Computed values

Within DFT (r2SCAN), TiW$_2$Si$_6$ in C222, No. 21 is found to have a mean Bader charge on titanium atoms of 1.24 e, a mean Bader charge on tungsten atoms of 0.17 e and a mean Bader charge on silicon atoms of -0.27 e.
Hf2CuAl in P4/mmm was studied in DFT (r2SCAN), where its mean Bader charge on hafnium atoms equals 0.90 e, its mean Bader charge on copper atoms equals -1.11 e and its mean Bader charge on aluminum atoms equals -0.68 e.
Within DFT (r2SCAN), NbPt$_{12}$Al$_3$ in P4/mmm, No. 123 is found to have a mean Bader charge on niobium atoms of 1.75 e, a mean Bader charge on platinum atoms of -0.68 e and a mean Bader charge on aluminum atoms of 2.13 e.
ordered BaPt$_3$Sb$_{0.5}$P$_{0.5}$ in C2/m, No. 12 was studied in DFT (r2SCAN), where its mean Bader charge on barium atoms equals 1.38 e, its mean Bader charge on platinum atoms equals -0.56 e, its mean Bader charge on antimony atoms equals 0.42 e and its mean Bader charge on phosphorus atoms equals 0.16 e.
LaFe$_5$Al$_7$ in Imm2, No. 44 was studied in DFT (r2SCAN), where its mean Bader charge on lanthanum atoms equals 1.25 e, its mean Bader charge on iron atoms equals -1.03 e and its mean Bader charge on aluminum atoms equals 0.56 e.
Mn$_2$IrPt$_9$ in P4/mmm, No. 123 was studied in DFT (r2SCAN), where its mean Bader charge on manganese atoms equals 1.12 e, its mean Bader charge on iridium atoms equals 0.17 e and its mean Bader charge on platinum atoms equals -0.27 e.
Within r2SCAN+U, PuF$_3$ in P6$_3$/mmc, No. 194 is found to have a mean Bader charge on plutonium atoms of 2.38 e and a mean Bader charge on fluorine atoms of -0.79 e.
Within DFT (r2SCAN), Li$_2$RuO$_3$ in C2/m, No. 12 is found to have a mean Bader charge on lithium atoms of 0.90 e, a mean Bader charge on ruthenium atoms of 1.70 e and a mean Bader charge on oxygen atoms of -1.17 e.
Within DFT (r2SCAN), Ca$_7$In$_{10}$ in R$\bar{3}$m, No. 166 is found to have a mean Bader charge on calcium atoms of 1.31 e and a mean Bader charge on indium atoms of -0.92 e.
BiSb in P2/m, No. 10 was studied in r2SCAN+rVV10, where its mean Bader charge on bismuth atoms equals 0.14 e and its mean Bader charge on antimony atoms equals -0.14 e.
Sc$_2$Mg$_2$PtAuZn$_2$ in P$\bar{4}$m2, No. 115 was studied in DFT (r2SCAN), where its mean Bader charge on scandium atoms equals 1.56 e, its mean Bader charge on magnesium atoms equals 1.58 e, its mean Bader charge on platinum atoms equals -2.46 e, its mean Bader charge on gold atoms equals -2.15 e and its mean Bader charge on zinc atoms equals -0.84 e.
Ba2Mg4In3Sn in P-4m2 was studied in DFT (r2SCAN), where its mean Bader charge on barium atoms equals 1.20 e, its mean Bader charge on magnesium atoms equals 1.29 e, its mean Bader charge on indium atoms equals -1.98 e and its mean Bader charge on tin atoms equals -1.61 e.
Y2Zn3Al in Fmmm was studied in DFT (r2SCAN), where its mean Bader charge on yttrium atoms equals 1.61 e, its mean Bader charge on zinc atoms equals -1.04 e and its mean Bader charge on aluminum atoms equals -0.11 e.
BaLaO$_2$Cl in P4mm, No. 99 was studied in r2SCAN+rVV10, where its mean Bader charge on barium atoms equals 1.54 e, its mean Bader charge on lanthanum atoms equals 2.05 e, its mean Bader charge on oxygen atoms equals -1.38 e and its mean Bader charge on chlorine atoms equals -0.83 e.
Within r2SCAN+rVV10, Ba$_6$Ge$_2$ON in P2$_1$/c, No. 14 is found to have a mean Bader charge on barium atoms of 1.20 e, a mean Bader charge on germanium atoms of -1.92 e, a mean Bader charge on oxygen atoms of -1.49 e and a mean Bader charge on nitrogen atoms of -1.87 e.
Within DFT (r2SCAN), MoRu$_3$ in Pmm2, No. 25 is found to have a mean Bader charge on molybdenum atoms of 0.71 e and a mean Bader charge on ruthenium atoms of -0.24 e.
Within DFT (r2SCAN), LaTiGe in I4/mmm, No. 139 is found to have a mean Bader charge on lanthanum atoms of 1.18 e, a mean Bader charge on titanium atoms of 0.78 e and a mean Bader charge on germanium atoms of -1.96 e.
Hf$_2$Ta$_4$Ga$_3$C$_3$ in C2/c, No. 15 was studied in DFT (r2SCAN), where its mean Bader charge on hafnium atoms equals 1.66 e, its mean Bader charge on tantalum atoms equals 1.33 e, its mean Bader charge on gallium atoms equals -0.82 e and its mean Bader charge on carbon atoms equals -2.07 e.
Ca$_3$Cu$_6$Sn$_5$ in Immm, No. 71 was studied in DFT (r2SCAN), where its mean Bader charge on calcium atoms equals 1.37 e, its mean Bader charge on copper atoms equals -0.34 e and its mean Bader charge on tin atoms equals -0.42 e.
Mn$_2$Fe$_3$Al$_3$ in Immm, No. 71 was studied in DFT (r2SCAN), where its mean Bader charge on manganese atoms equals -0.12 e, its mean Bader charge on iron atoms equals -0.78 e and its mean Bader charge on aluminum atoms equals 0.85 e.
Within DFT (r2SCAN), tetragonal W$_5$Si$_3$ is found to have a mean Bader charge on tungsten atoms of 0.30 e and a mean Bader charge on silicon atoms of -0.50 e.
TiFeB$_3$ in Cmcm, No. 63 was studied in DFT (r2SCAN), where its mean Bader charge on titanium atoms equals 1.54 e, its mean Bader charge on iron atoms equals 0.52 e and its mean Bader charge on boron atoms equals -0.69 e.
La$_6$CoPd$_2$ in P2$_1$/c, No. 14 was studied in DFT (r2SCAN), where its mean Bader charge on lanthanum atoms equals 0.86 e, its mean Bader charge on cobalt atoms equals -1.55 e and its mean Bader charge on palladium atoms equals -1.81 e.
Within r2SCAN+rVV10, K$_4$ScPa$_3$Te$_8$ in R$\bar{3}$m, No. 166 is found to have a mean Bader charge on potassium atoms of 0.78 e, a mean Bader charge on scandium atoms of 1.68 e, a mean Bader charge on protactinium atoms of 1.73 e and a mean Bader charge on tellurium atoms of -1.25 e.